First-principles data

SrCa2Pd2 (P4/mbm), Pt substituting for Pd, 1 in 12
functional: HSE06
substitution energy E_sub: -0.47 eV

Pt₆ScMg₈ (R3̄), (101̄1)-oriented surface, 12.3 Å film
functional: r2SCAN
work function: 3.66 eV

Sn₂Nb₃Hf₃ (R3̄)
functional: MACE-MPA-0 (machine-learned potential)
Hill shear modulus: 55.60 GPa
E_VRH: 142.8 GPa
elastic stiffness constant C11: 180.4 GPa
elastic stiffness constant C12: 68.13 GPa
elastic stiffness constant C13: 79.62 GPa
elastic stiffness constant C33: 176.3 GPa

Pt₂YGe (P6₃/mmc)
functional: r2SCAN
lattice parameter a: 4.343 Å
lattice parameter c: 9.116 Å